When Hf0.5Zr0.5O2:Sr (Pca2₁, 3.12% cation-site substitution, 1.56% of O sites vacant for charge balance) (stress-free, one quasi-random Zr16Hf15SrO63 cell, single domain, axis 1 the long one and 3 along the polarization as counted from fluorite) is calculated with GGA-PBEsol (remark: not checked against measurements), the elastic stiffness C44 is 83 GPa, the elastic stiffness C55 is 80 GPa and the elastic stiffness C66 is 113 GPa.

We ran r²SCAN+rVV10 on Ag adatom on freestanding 1H-MoS2 (monolayer, ε = 4% biaxial tension) with one S vacancy on each side, nearest to each other (remark: this method missed its lab check) and found that its maximum binding energy over all sites, relative to the free atom (positive = bound) is 3.01 eV, its transition-state energy for penetration relative to the free atom is -1.32 eV, its E_f at the lowest-energy site (μ_Ag = bulk Ag) is 0.15 eV, its transition-state energy for passing through the sheet, relative to bulk Ag is 1.84 eV, its energy of the lowest-energy site referenced to the adatom on the pristine sheet is -1.89 eV and its energy at the through-sheet saddle point with respect to an adatom on the defect-free sheet is -0.20 eV.

We ran RPBE//rev-vdW-DF2 on the reaction Si3H8* → SiH3SiHSiH3* + H* on Ni/Si-terminated NiSi(010) (axes b < a < c) (remark: further bonds break past the saddle) and found that its E_TS − E(gas-phase reactant) is -0.29 eV.

We ran LAK on r²SCAN geometries on an O atom (bonded to 1 In, 1 Ga and 2 Zn; 3.67 Å from the defect) at interstitial H (charge -1; as a hydroxyl; nearest metals In at 2.6 Å, In at 2.6 Å, Zn at 2.7 Å, In at 2.8 Å and In at 2.8 Å) in a-InGaZnO (In:Ga:Zn = 4:1:1) (remark: such values missed their lab check; a learned potential made the glass; metals trap two of the electrons, and in HSE06 such forms are almost never as stable as charge +1) and found that its C_Q (e²qQ/h) of ¹⁷O is -2.74 MHz.

We ran HISS on Rh on Al's site in alpha-Al2O3 in R-3c (net spin 2 μB at charge -2 and 1 μB at charge -3) (remark: one charge is never the lowest (negative U)) and found that its total mass-weighted distortion ΔQ (-2/-3) is 7.53 amu^½ Å and its maximum ionic displacement between the -2 and -3 charge states is 0.92 angstrom.

We ran r²SCAN+rVV10 on a single adatom of Ru on Cu(111) with one quarter of its top-layer sites taken by Co (remark: not checked against measurements; a lower route may have been missed; the added element's arrangement is assumed) and found that its activation energy for adatom hopping along the easiest direction is 0.590 eV.

When the aqueous oxidation of the Si-Si bond of SiH2-SiH2 in the ring SiH2(SiH2)4 (a cluster model of amorphous silicon) by HO2⁻ (3 further explicit waters, etchant at 1 mol/L, multistep oxidation) is calculated with ωB97M-V/C-PCM//B3LYP-D4 (remark: this method missed its lab check; the change with temperature is unreliable), the base-10 logarithm of the per-bond Eyring rate in s⁻¹ at 80 °C and an etchant concentration of 1 mol L⁻¹ is 5.0.

We ran binary-encounter-Bethe (BEB) theory on Hartree-Fock orbitals with an ωB97M-V threshold on gaseous Ga(MeCp) (name: (methylcyclopentadienyl)gallium) (remark: not checked against measurements) and found that its total ionisation cross section σ_ion for 70 eV electrons is 16.8 Å², its total ionisation cross section σ_ion for 100 eV electrons is 16.2 Å², its total ionisation cross section σ_ion for 200 eV electrons is 12.8 Å², its total ionisation cross section σ_ion for 500 eV electrons is 7.65 Å² and its total ionisation cross section σ_ion for 1000 eV electrons is 4.71 Å².